{"formula": "rock-salt PbTe", "case": "(1 1 0) surface plane, thickness t = 4.6 Å", "xc": "PBE", "specific surface energy [J/m2]": 0.17}
{"formula": "SnNa4S4", "sg": "P-421c", "case": "(0 0 1) surface plane, thickness t = 6.9 Å", "xc": "LDA", "ionization energy [eV]": 6.11}
{"formula": "MoGeSi", "sg": "I4mm", "case": "substitutional Bi on the Si site, substituted fraction x = 1/9", "xc": "PBEsol", "lattice parameter a [Å]": 3.282, "unit cell dimension c [Å]": 8.134, "mean distance between the dopant and its 10 nearest neighbours [Å]": 2.772, "volumetric strain based on volume per atom [%]": 3.773}
{"formula": "Sn3SiGe2C6", "sg": "Cm", "case": "(0 1 0) surface plane, thickness t = 15.3 Å", "xc": "PBEsol", "remark": "doubtful: it includes the strain energy of another functional's geometry", "specific surface energy [J/m2]": 1.98}
{"formula": "cubic inverse perovskite Ca3SiO", "xc": "LDA", "remark": "doubtful", "polycrystalline shear modulus in the Voigt-Reuss-Hill approximation [GPa]": 57.07, "Hill-averaged Young's modulus [GPa]": 135.6, "elastic stiffness c11 [GPa]": 151.8, "elastic stiffness c12 [GPa]": 32.55, "elastic stiffness c44 [GPa]": 55.41, "isotropic Poisson ratio (VRH)": 0.188}
{"formula": "AlLaO3", "sg": "I4/mcm", "case": "substitutional Hg on the Al site, substituted fraction x = 1/8", "xc": "PBEsol", "substitutional energy [eV]": 10.65}
{"formula": "sinoite (Si2N2O)", "case": "substitutional Ge on the Si site, substituted fraction x = 1/12", "xc": "HSE06@PBE", "calculated largest eigenvalue gap in the neighborhood of the Fermi level [eV]": 6.325, "calculated HOMO-LUMO energy gap ΔEHL [eV]": 6.325}
{"formula": "Ga3AlO6", "sg": "R3", "case": "Ge substituting for Al, 1 in 4", "xc": "MACE-MPA-0+D3(BJ) (machine-learned potential)", "substitutional energy [eV]": 3.90}
{"formula": "Li2CoTiO4", "sg": "C2/m", "xc": "optB88-vdW", "maximum atom-resolved spin moment [μB]": 2.485}
{"formula": "Nb3TaC4", "sg": "Pm-3m", "case": "neutral vacancy on the Nb sublattice, 32-atom supercell, elemental reference states", "xc": "r2SCAN", "remark": "doubtful: it includes the strain energy of another functional's geometry", "ΔEf [eV]": 4.21}
{"formula": "ZnMg3O4", "sg": "R-3m", "case": "(11-20) surface plane, thickness t = 7.5 Å", "xc": "HSEsol", "calculated VBM–CBM gap [eV]": 2.81}
{"formula": "Zr", "case": "film, in (111) orientation,, roughly 10 Å in thickness, outermost Zr sites occupied by Hf", "xc": "PBEsol", "DOS within ~0.2 eV of EF [states/eV per atom]": 1.568}
{"formula": "Sr2LiGe3", "sg": "Pnnm", "case": "(0 1 0) surface plane, thickness t = 11.7 Å", "xc": "PBEsol", "average nearest-neighbor distance [Å]": 2.782, "vertical distance between the film's topmost and bottommost nuclei [Å]": 10.50, "shortest interatomic distance [Å]": 2.498}
{"formula": "Zn3STe2", "sg": "P3m1", "xc": "r2SCAN", "lattice parameter a [Å]": 4.163, "unit cell dimension c [Å]": 10.18, "crystal density [g/cm3]": 5.254, "average nearest-neighbor distance [Å]": 2.487, "average distance between Zn and its 4 nearest neighbours [Å]": 2.552}
{"formula": "MnLaSi", "sg": "P4/nmm", "case": "neutral vacancy on the La sublattice, 24-atom supercell, elemental reference states", "xc": "MACE-MPA-0 (machine-learned potential)", "ΔEf [eV]": 2.38}
{"formula": "MoWO6", "sg": "P4mm", "case": "neutral Mo vacancy, 32-atom cell, from the pure elements", "xc": "PBEsol", "remark": "doubtful: it includes the strain energy of another functional's geometry", "ΔEf [eV]": 15.40}
{"formula": "defect chalcopyrite CdGa2S4", "sg": "I-4", "case": "neutral Cd vacancy, 35-atom cell, from the pure elements", "xc": "PET-OMat-S (machine-learned potential)", "ΔEf [eV]": 3.72}
{"formula": "Hf2ZrTiCl16", "sg": "P1", "xc": "SevenNet-0+D3(BJ) (machine-learned potential)", "heat of formation [eV per atom]": -1.93}
{"formula": "2H-WSe2", "sg": "P63/mmc", "case": "neutral vacancy on the W sublattice, simulation box of 24 atoms", "xc": "PBEsol", "remark": "doubtful: the moment doesn't fit the electron count, so bands are partly filled on this k-mesh", "net magnetic moment of the simulation cell (spin only) [μB]": 0.738, "maximum atom-resolved spin moment [μB]": 0.097}
{"formula": "open-framework Si (Si24)", "case": "neutral native Si interstitial, simulation box of 36 atoms", "xc": "PBE", "remark": "doubtful", "net magnetic moment of the simulation cell (spin only) [μB]": 0.196, "maximum atom-resolved spin moment [μB]": 0.026}
{"formula": "AlGaTi2", "sg": "Pmmm", "case": "(1 1 0) surface plane, thickness t = 11.6 Å", "xc": "RPBE", "DOS within ~0.2 eV of EF [states/eV per atom]": 1.098}
{"formula": "SnSi", "sg": "Imm2", "xc": "GFN1-xTB (tight binding)", "volume per atom [Å3/atom]": 28.6}
{"formula": "NaCl-type BaTe", "case": "(1 1 0) surface plane, thickness t = 10.0 Å", "xc": "PBE", "specific surface energy [J/m2]": 0.48}
{"formula": "SnZr2Hf2S10", "sg": "P-3m1", "case": "neutral Li interstitial, 45-atom supercell, elemental reference states", "xc": "PET-OMat-S+D3(BJ) (machine-learned potential)", "ΔEf [eV]": -1.86}